Computed values

| formula | space group | functional | calculated band-gap energy [eV] |
|---|---|---|---|
| Zn₄CdTe₄S | I4̄ | HSE | 2.10 |